Computed values

formula & symmetry & theory & remark & magnetic moment per atom [μB per atom] \\
\hline
CaBeO2 & I-42d, no. 122 & r2SCAN & - & 0.00 \\
ErMoC2 & Pnma, no. 62 & r2SCAN & 4f moments left out & 0.00 \\